Simulation summary

- CuAs2O4 (P42/mbc): HSE06+D3 formation energy from the elements -1.05 eV per atom
- HfAu₂ (I4/mmm): vdW-DF3-opt2 formation energy from the elements -0.60 eV per atom
- CoSb2O6 (P42/mnm): vdW-DF2 formation energy from the elements -1.37 eV per atom
- Ce2O3 (P-3m1): BLYP formation energy from the elements -3.46 eV per atom; vs measured: formation enthalpy = -429.31 kcal/mol (hexagonal, 298.15 K, oxygen bomb calorimetry)
- GdNi (Cmcm): rVV10 formation energy from the elements -0.44 eV per atom; vs measured: formation enthalpy = -60 kJ/mol, or -0.31 eV/atom (298 K, high temperature calorimetry)
- FeSi-type OsSi: SCAN formation energy from the elements -0.36 eV per atom; vs measured: formation enthalpy = -65.2 kJ/mol (298 K)
- B1 RbF: vdW-DF-cx formation energy from the elements -2.76 eV per atom; vs measured: formation enthalpy = -557.7 kJ/mol (B1, 298.15 K)
- tellurobismuthite (Bi₂Te₃): HSE06+D3 formation energy from the elements -0.26 eV per atom; vs measured: formation enthalpy = -77.4 kJ/mol, or -0.16 eV/atom (298 K)